Simulation summary

Q: What does DFT (LDA) give for the (100) surface of LiAgF2 (space group Pmn2_1) (9.4 Å film)?
A: The E_vac − E_VBM is 6.33 eV.